Relaxed structures from a DFT study of an N vacancy near the interface of pseudomorphic Al0.25Ga0.75N on GaN(0001)

They can include metastable forms and reference structures, such as a clean host or a free molecule. Learned potentials proposed many of the starting structures, and made any amorphous part.

A reaction's end (Al20Ga140HN159, charge +2), relaxed in HSE06:
320
Lattice="12.7344 0 0 0 11.0283 0 0 0 25.7721" pbc="T T T"
N -0.001 1.832 0.734
N 3.186 1.838 0.67
N 6.366 1.841 0.708
N 9.548 1.837 0.665
N 1.579 4.587 0.748
N 4.771 4.594 0.714
N 7.95 4.597 0.707
N 11.135 4.597 0.733
N 3.182 7.349 0.714
N 0.001 7.352 0.669
N 6.364 7.353 0.664
N 9.543 7.357 0.704
N 1.595 10.101 0.707
N 4.773 10.108 0.708
N 7.957 10.11 0.706
N 11.139 10.103 0.707
Ga 12.715 3.667 1.226
Ga 1.614 0.906 1.309
Ga 4.778 0.917 1.324
Ga 7.957 0.919 1.323
Ga 11.12 0.908 1.313
Ga 3.193 3.663 1.318
Ga 6.364 3.674 1.333
Ga 9.527 3.664 1.313
Ga 1.587 6.447 1.318
Ga 4.784 6.437 1.323
Ga 7.948 6.438 1.321
Ga 11.138 6.459 1.308
Ga 0 9.188 1.322
Ga 3.189 9.188 1.333
Ga 6.367 9.185 1.323
Ga 9.542 9.193 1.331
N 1.629 0.89 3.275
N 4.779 0.922 3.289
N 7.965 0.927 3.287
N 11.132 0.907 3.281
N 3.2 3.671 3.305
N 6.365 3.673 3.293
N 9.533 3.673 3.28
N 1.597 6.449 3.305
N 4.782 6.433 3.289
N 7.956 6.436 3.287
N 11.134 6.48 3.274
N 0.004 9.189 3.289
N 3.197 9.185 3.293
N 6.37 9.192 3.287
N 9.541 9.201 3.29
N 0.029 3.691 3.432
Ga 0.024 1.666 3.903
Ga 3.201 1.826 3.93
Ga 6.372 1.836 3.925
Ga 9.546 1.836 3.933
Ga 4.8 4.604 3.923
Ga 7.935 4.602 3.924
Ga 1.693 4.652 3.912
Ga 10.999 4.704 3.902
Ga 3.211 7.364 3.924
Ga 6.37 7.361 3.927
Ga 9.524 7.382 3.925
Ga 12.732 7.365 3.93
Ga 1.611 10.078 3.925
Ga 4.786 10.112 3.924
Ga 7.952 10.119 3.925
Ga 11.133 10.088 3.924
H 12.554 3.583 4.43
N 6.367 1.841 5.881
N 9.557 1.841 5.883
N 0.014 1.854 5.861
N 3.174 1.852 5.882
N 4.766 4.601 5.88
N 7.962 4.599 5.879
N 11.164 4.599 5.859
N 0.008 7.335 5.881
N 3.183 7.34 5.88
N 6.368 7.355 5.882
N 9.556 7.353 5.879
N 1.594 10.11 5.88
N 4.772 10.112 5.881
N 7.961 10.112 5.881
N 11.151 10.108 5.879
Ga 1.601 0.912 6.536
Ga 4.786 0.917 6.53
Ga 7.958 0.918 6.528
Ga 11.134 0.912 6.531
Ga 3.219 3.664 6.536
Ga 6.375 3.672 6.531
Ga 9.54 3.671 6.531
Ga 4.787 6.44 6.533
Ga 7.959 6.439 6.529
Ga 11.138 6.445 6.536
Ga 1.599 6.464 6.535
Ga 0.005 9.196 6.532
Ga 3.188 9.197 6.532
Ga 6.37 9.194 6.527
Ga 9.548 9.194 6.529
Ga 12.695 3.653 6.596
N 1.591 0.918 8.475
N 4.773 0.922 8.474
N 7.961 0.922 8.475
N 11.148 0.922 8.472
N 0.005 3.679 8.492
N 3.174 3.683 8.462
N 6.366 3.677 8.477
N 9.556 3.679 8.472
N 1.593 6.42 8.462
N 4.777 6.434 8.475
N 7.961 6.434 8.475
N 11.143 6.432 8.475
N 0.003 9.187 8.474
N 3.183 9.188 8.477
N 6.368 9.193 8.475
N 9.553 9.192 8.477
Ga 0.002 1.819 9.14
Ga 3.184 1.832 9.124
Ga 6.369 1.837 9.126
Ga 9.55 1.838 9.124
Ga 1.601 4.599 9.144
Ga 4.782 4.603 9.126
Ga 7.959 4.599 9.125
Ga 11.127 4.606 9.14
Ga 3.193 7.352 9.126
Ga 6.372 7.357 9.123
Ga 9.547 7.356 9.127
Ga 12.729 7.353 9.124
Ga 1.593 10.104 9.129
Ga 4.779 10.11 9.125
Ga 7.958 10.112 9.125
Ga 11.143 10.107 9.126
N 0.001 1.837 11.076
N 3.183 1.841 11.064
N 6.367 1.836 11.072
N 9.553 1.839 11.067
N 1.595 4.597 11.077
N 4.771 4.595 11.069
N 7.962 4.596 11.071
N 11.142 4.596 11.076
N 3.181 7.348 11.069
N 9.553 7.35 11.072
N 0.003 7.35 11.064
N 6.367 7.352 11.067
N 1.59 10.111 11.073
N 4.777 10.111 11.072
N 7.957 10.111 11.072
N 11.147 10.111 11.072
Ga 1.596 0.919 11.725
Ga 4.775 0.92 11.721
Ga 7.961 0.92 11.721
Ga 11.139 0.919 11.725
Ga -0.001 3.676 11.717
Ga 3.186 3.673 11.727
Ga 6.368 3.676 11.709
Ga 9.548 3.672 11.724
Ga 1.59 6.437 11.727
Ga 4.778 6.435 11.721
Ga 7.957 6.435 11.721
Ga 11.144 6.437 11.725
Ga 0 9.188 11.722
Ga 3.185 9.191 11.71
Ga 6.368 9.189 11.721
Ga 9.55 9.191 11.71
N 6.366 3.677 13.649
N 3.183 9.189 13.65
N 1.622 0.936 13.675
N 4.744 0.937 13.673
N 7.989 0.937 13.674
N 11.113 0.936 13.676
N 3.183 3.641 13.676
N 9.551 3.642 13.675
N 0 3.676 13.654
N 1.561 6.45 13.676
N 4.804 6.45 13.673
N 7.929 6.45 13.674
N 11.173 6.451 13.675
N 0 9.155 13.674
N 6.367 9.156 13.673
N 9.551 9.19 13.65
Ga 0 1.839 14.3
Al 3.184 1.838 14.285
Ga 6.367 1.84 14.296
Al 9.55 1.838 14.284
Ga 1.59 4.594 14.301
Ga 4.777 4.595 14.298
Ga 7.956 4.594 14.297
Ga 11.143 4.594 14.3
Al 0 7.352 14.285
Ga 3.184 7.354 14.299
Al 6.367 7.352 14.281
Ga 9.55 7.354 14.297
Ga 1.593 10.107 14.298
Ga 4.773 10.108 14.296
Ga 7.96 10.108 14.296
Ga 11.14 10.107 14.298
N 3.182 1.838 16.176
N 9.551 1.838 16.176
N 6.366 1.873 16.249
N 7.928 4.577 16.25
N -0.001 7.352 16.177
N 6.366 7.352 16.174
N 9.55 7.386 16.25
N 4.744 10.092 16.249
N 7.989 10.092 16.249
N -0.001 1.873 16.252
N 1.56 4.577 16.252
N 4.804 4.577 16.25
N 11.172 4.577 16.252
N 3.182 7.386 16.25
N 1.621 10.092 16.25
N 11.112 10.091 16.251
Al 6.366 3.676 16.85
Al 9.55 9.19 16.849
Ga 1.598 0.923 16.856
Ga 4.767 0.923 16.854
Ga 7.965 0.923 16.853
Ga 11.134 0.923 16.855
Al -0.001 3.676 16.853
Ga 3.183 3.667 16.856
Ga 9.55 3.667 16.855
Ga 1.584 6.437 16.856
Ga 4.782 6.437 16.854
Ga 7.95 6.437 16.853
Ga 11.149 6.437 16.856
Ga -0.001 9.181 16.855
Al 3.183 9.19 16.85
Ga 6.366 9.181 16.852
N 6.365 3.676 18.743
N 12.733 3.675 18.747
N 3.182 9.189 18.743
N 9.55 9.19 18.742
N 1.622 0.937 18.814
N 4.741 0.937 18.811
N 7.99 0.938 18.811
N 11.11 0.938 18.814
N 3.181 3.638 18.814
N 9.55 3.639 18.813
N 1.558 6.45 18.814
N 4.806 6.451 18.811
N 7.925 6.451 18.811
N 11.174 6.451 18.814
N -0.001 9.152 18.813
N 6.365 9.152 18.809
Al 3.182 1.838 19.412
Ga 6.366 1.845 19.409
Al 9.549 1.837 19.41
Ga 12.733 1.845 19.413
Ga 1.583 4.59 19.414
Ga 4.78 4.591 19.41
Ga 7.95 4.591 19.409
Ga 11.148 4.59 19.413
Al -0.001 7.351 19.412
Ga 3.182 7.359 19.411
Al 6.365 7.352 19.408
Ga 9.549 7.359 19.409
Ga 1.597 10.105 19.411
Ga 4.768 10.105 19.409
Ga 7.963 10.105 19.408
Ga 11.134 10.105 19.41
N 3.182 1.838 21.307
N 9.549 1.838 21.305
N -0.001 7.35 21.307
N 6.364 7.352 21.301
N 6.365 1.875 21.371
N 12.733 1.875 21.381
N 1.556 4.575 21.381
N 4.804 4.576 21.374
N 7.924 4.575 21.373
N 11.173 4.575 21.38
N 3.181 7.388 21.375
N 9.549 7.388 21.373
N 1.623 10.09 21.375
N 4.741 10.09 21.371
N 7.989 10.09 21.37
N 11.109 10.09 21.373
Ga 1.599 0.921 21.966
Ga 4.768 0.921 21.965
Ga 7.963 0.922 21.963
Ga 11.132 0.921 21.965
Ga 3.182 3.667 21.968
Al 6.364 3.675 21.967
Ga 9.546 3.667 21.965
Al 12.732 3.675 21.975
Ga 1.584 6.437 21.968
Ga 4.781 6.437 21.965
Ga 7.948 6.437 21.963
Ga 11.147 6.438 21.965
Al 3.183 9.189 21.967
Ga 6.365 9.181 21.964
Al 9.547 9.19 21.965
Ga 12.732 9.181 21.964
N 1.625 0.936 23.938
N 4.739 0.938 23.93
N 7.99 0.939 23.928
N 11.106 0.936 23.935
N 3.179 3.637 23.94
N 9.546 3.637 23.935
N 6.363 3.675 23.867
N 12.731 3.674 23.889
N 1.556 6.449 23.94
N 4.808 6.452 23.931
N 7.92 6.453 23.927
N 11.173 6.453 23.937
N 12.732 9.148 23.93
N 3.183 9.187 23.868
N 6.365 9.15 23.928
N 9.547 9.191 23.865
Al 3.186 1.836 24.53
Ga 6.365 1.841 24.518
Al 9.545 1.835 24.527
Ga 12.732 1.83 24.511
Ga 1.591 4.594 24.517
Ga 4.78 4.594 24.519
Ga 7.947 4.595 24.515
Ga 11.133 4.597 24.51
Ga 3.186 7.356 24.519
Al 6.365 7.354 24.529
Ga 9.541 7.36 24.514
Al 12.733 7.353 24.529
Ga 1.596 10.099 24.515
Ga 4.772 10.106 24.518
Ga 7.959 10.108 24.517
Ga 11.135 10.101 24.515
